compound	symmetry	system	theory	result	experiment
AlGe<sub>2</sub>P	Pmm2, No. 25	temperature: 300	HSE06	lattice thermal cond. κ<sub>latt</sub> ∥ c (T = 300 K, HSE06, Boltzmann eq.) 26.32 W/m-K; κ<sub>L</sub> enhancement of the isotopically pure crystal over natural abundance at 300 K in HSE06 7.7 %	-
Si<sub>3</sub>C<sub>2</sub>S<sub>2</sub>	P-4m2, No. 115	temperature: 300	HSE06+D3	lattice thermal cond. κ<sub>latt</sub> ∥ c (T = 300 K, HSE06, Boltzmann eq.) 6.39 W/m-K	-
Os<sub>2</sub>ThP<sub>2</sub>	Pnma, No. 62	temperature: 300	HSE06	lattice thermal cond. κ<sub>latt</sub> ∥ c (T = 300 K, HSE06, Boltzmann eq.) 11.10 W/m-K	-
Cu<sub>2</sub>BaGeO<sub>4</sub>	I4<sub>1</sub>/acd, No. 142	temperature: 300	HSE06	lattice thermal cond. κ<sub>latt</sub> ∥ c (T = 300 K, HSE06, Boltzmann eq.) 2.05 W/m-K	-
Ir<sub>2</sub>MgS<sub>4</sub>	Fd-3m, No. 227	temperature: 300	HSE06	lattice thermal cond. κ<sub>latt</sub> ∥ c (T = 300 K, HSE06, Boltzmann eq.) 33.63 W/m-K	-
4H-SiC	P63mc	temperature: 300	HSE06	lattice thermal cond. κ<sub>latt</sub> ∥ c (T = 300 K, HSE06, Boltzmann eq.) 366.75 W/m-K	thermal conductivity = 345 W/(m K) (4H, single crystal, along c, 300 K, semi-insulating)
GaAl3N4	R3m	temperature: 300, grain: 20	HSE06	lattice thermal cond. κ<sub>latt</sub> ∥ c (T = 300 K, HSE06, Boltzmann eq.) 75.22 W/m-K	-
SnGaZnAs<sub>3</sub>	C222<sub>1</sub>, No. 20	temperature: 300	HSE06	lattice thermal cond. κ<sub>latt</sub> ∥ c (T = 300 K, HSE06, Boltzmann eq.) 20.16 W/m-K	-
delafossite CoCuO<sub>2</sub>	-	temperature: 300, grain: 20	HSE06	lattice thermal cond. κ<sub>latt</sub> ∥ c (T = 300 K, HSE06, Boltzmann eq.) 119.36 W/m-K	-
AgGaGe2AsP3	P1	temperature: 300, grain: 50	HSE06	lattice thermal cond. κ<sub>latt</sub> ∥ c (T = 300 K, HSE06, Boltzmann eq.) 14.25 W/m-K; ratio of polycrystalline to single-crystal lattice thermal conductivity for 50 nm grains at 300 K in HSE06 27 %	-
V<sub>3</sub>Hf<sub>2</sub>CsO<sub>12</sub>	R-3c, No. 167	temperature: 300	HSE06	lattice thermal cond. κ<sub>latt</sub> ∥ c (T = 300 K, HSE06, Boltzmann eq.) 1.43 W/m-K	-
ZnGaGeN3	P21	temperature: 300	HSE06	lattice thermal cond. κ<sub>latt</sub> ∥ c (T = 300 K, HSE06, Boltzmann eq.) 76.72 W/m-K	-
TmCuO2	R-3m	temperature: 300	HSE06	lattice thermal cond. κ<sub>latt</sub> ∥ c (T = 300 K, HSE06, Boltzmann eq.) 35.89 W/m-K	-
Bi<sub>3</sub>NaGe<sub>2</sub>As<sub>6</sub>O<sub>24</sub>	P-3, No. 147	temperature: 300	HSE06	lattice thermal cond. κ<sub>latt</sub> ∥ c (T = 300 K, HSE06, Boltzmann eq.) 1.09 W/m-K	-
CuRbO	I4/mmm, No. 139	temperature: 300	HSE06	lattice thermal cond. κ<sub>latt</sub> ∥ c (T = 300 K, HSE06, Boltzmann eq.) 1.48 W/m-K	-
La<sub>2</sub>SO<sub>10</sub>Se<sub>2</sub>	C2/c, No. 15	temperature: 300	HSE06	lattice thermal cond. κ<sub>latt</sub> ∥ c (T = 300 K, HSE06, Boltzmann eq.) 0.83 W/m-K	-
GaZnON	R3m, No. 160	temperature: 300, grain: 20	HSE06	lattice thermal cond. κ<sub>latt</sub> ∥ c (T = 300 K, HSE06, Boltzmann eq.) 56.60 W/m-K	-
CdRb<sub>2</sub>GeTe<sub>4</sub>	I-42m, No. 121	temperature: 300	HSE06	lattice thermal cond. κ<sub>latt</sub> ∥ c (T = 300 K, HSE06, Boltzmann eq.) 1.15 W/m-K	-
Be<sub>2</sub>CuBS<sub>4</sub>	P-42m, No. 111	temperature: 300	HSE06	lattice thermal cond. κ<sub>latt</sub> ∥ c (T = 300 K, HSE06, Boltzmann eq.) 21.20 W/m-K	-
BeB<sub>2</sub>O<sub>4</sub>	Pc, No. 7	temperature: 300, grain: 20	HSE06	lattice thermal cond. κ<sub>latt</sub> ∥ c (T = 300 K, HSE06, Boltzmann eq.) 159.45 W/m-K	-
Pt<sub>4</sub>PdS<sub>5</sub>	P4<sub>2</sub>/mmc, No. 131	temperature: 300	HSE06	lattice thermal cond. κ<sub>latt</sub> ∥ c (T = 300 K, HSE06, Boltzmann eq.) 33.14 W/m-K	-
aluminium orthoborate (AlBO<sub>3</sub>)	Cmcm, No. 63	temperature: 300	HSE06	lattice thermal cond. κ<sub>latt</sub> ∥ c (T = 300 K, HSE06, Boltzmann eq.) 25.48 W/m-K	-
SnZrO<sub>4</sub>	Pmmm, No. 47	temperature: 300	HSE06	lattice thermal cond. κ<sub>latt</sub> ∥ c (T = 300 K, HSE06, Boltzmann eq.) 32.28 W/m-K	-
Ga<sub>3</sub>ScHO<sub>5</sub>	C2/m, No. 12	temperature: 300	HSE06	lattice thermal cond. κ<sub>latt</sub> ∥ c (T = 300 K, HSE06, Boltzmann eq.) 8.10 W/m-K	-